r2SCAN gives MgCu2Al5 in Immm a permittivity at 633 nm (ε1) of -24 and a permittivity at 633 nm (ε2) of 35. r2SCAN gives Zr4AuGeC2 in P-6m2 a permittivity at 633 nm (ε1) of 5.9 and a permittivity at 633 nm (ε2) of 13. r2SCAN predicts that ScRhPdBi in F-43m has a permittivity at 633 nm (ε1) of 3.7 and a permittivity at 633 nm (ε2) of 13. r2SCAN gives MgZrZn3 in Cmcm a permittivity at 633 nm (ε1) of -3.8 and a permittivity at 633 nm (ε2) of 23.